{"formula": "Ho3Pt", "sg": "Pnma", "xc": "r2SCAN", "Drude plasma frequency [eV]": 1.93, "root-mean-square Fermi velocity [×10⁵ m/s]": 2.07, "ρλ [×10⁻¹⁶ Ω m²]": 29.7, "lowest free-carrier plasma energy [eV]": 1.78, "largest principal plasma frequency [eV]": 2.03, "product of bulk resistivity and mean free path (ρ0λ) along the optimal axis [×10⁻¹⁶ Ω m²]": 25.6}
{"formula": "Ti3Ir3Al2", "sg": "R3m", "xc": "r2SCAN", "total magnetic moment per atom [Bohr magnetons per atom]": 0.00}